With r²SCAN+rVV10, we obtain for dirubidium disulfide (space group No. 189) a magnetization M of 0.0 μB/atom.
Calculations on V5B12 (space group C2/m) with r²SCAN yield a magnetization M of 0.0 μB/atom.
With r²SCAN, we obtain for the (021) face of MgPt3O6 (space group No. 65) a valence band maximum below the vacuum level of 6.0 eV.
With r²SCAN+rVV10, we obtain for Sr6Zn2As2Se5 (space group No. 166) a formation energy of -1.9 eV atom⁻¹.
Calculations on MgAu2F8 (space group No. 14) with r²SCAN yield a formation energy of -1.9 eV atom⁻¹.
With r²SCAN, we obtain for Sr8MgAl3Nb4O24 (space group No. 83) a calculated electronic band gap of 0.0 eV.
Calculations on CrMn11P23N (space group No. 1) with r²SCAN yield a theoretical density of 4.69 g/cm³, a ΔE vs. competing phases of 89 meV/atom, an E_coh per atom of 3.75 eV atom⁻¹ and a Fermi-level density of states of 0.14 per eV per atom.
With HSE06, we obtain for Sr12Ga14O33 (space group No. 1) a magnetization M of 0.0 μB/atom.
With r²SCAN+U, we obtain for Cu2PoO4 (space group No. 88) a theoretical density of 8.42 g/cm³ and a ΔE vs. competing phases of 3 meV/atom.
Calculations on the (001) surface of Ga2Ti2O7 (space group P21/c) with r²SCAN yield a valence band maximum below the vacuum level of 8.0 eV.
Calculations on AlNb3(PO4)6 (space group No. 146) with r²SCAN yield a theoretical density of 3.09 g/cm³, a ΔE vs. competing phases of -22 meV/atom and an E_coh per atom of 5.94 eV atom⁻¹.
Calculations on Y2Se3 (space group C2/m) with r²SCAN yield a formation energy of -2.2 eV atom⁻¹.
With r²SCAN+rVV10, we obtain for Nb2TeSe3I4 (space group No. 2) a bulk elastic modulus of 23 GPa.
With r²SCAN, we obtain for Cu3Cd2Zn2Al3Te8Se2 (space group No. 5) a bulk elastic modulus of 52 GPa.
Calculations on Cu3AsSeS3 (space group Cm) with r²SCAN yield a magnetization M of 0.0 μB/atom.
Calculations on the (100) face of MgFeGe2 (space group No. 55) with r²SCAN yield a surface energy σ of 0.8 J/m2.
Calculations on Sr8Al12SbO24I (space group P-43m) with DD-r²SCANH with spin-orbit coupling yield a calculated electronic band gap of 3.4 eV.
With r²SCAN+rVV10, we obtain for Nb3SeS3 (space group P21/m) a bulk elastic modulus of 94 GPa.
With r²SCAN+rVV10, we obtain for the (10-16) face of RbLa2InGeTe2 (space group No. 194) a surface energy σ of 0.5 J/m2.
With r²SCAN, we obtain for the (010) surface of BiAuO2 (space group C2/c) a surface energy σ of 0.1 J/m2.
Calculations on MgBe2Te2Se (space group No. 156) with HSE06 yield a calculated Eg^dir of 3.18 eV and a calculated energy gap including spin-orbit interaction of 2.50 eV.
With r²SCAN+rVV10, we obtain for Cs4MgS3 (space group No. 2) a formation energy of -1.4 eV atom⁻¹.
With HSE06, we obtain for ordered GeTe0.25Se0.75 (space group No. 156) a calculated electronic band gap of 0.3 eV.
With HSE06, we obtain for K15Ga15O28(NH2)F3 (space group P1) a volume of 15 A^3/atom.